Calculated properties

| Compound | Symmetry | System | Functional | Mass per unit volume [g cm⁻³] | Energy of cohesion [eV per atom] |
|---|---|---|---|---|---|
| Al7Ta16SbO48 | Fmmm | no spin | DFT-r2SCAN | 8.37 | 7.02 |